First-principles data

rock-salt CaS (Fm-3m), at 4 GPa
functional: DFT-PBE
average electron effective mass: 0.40 m₀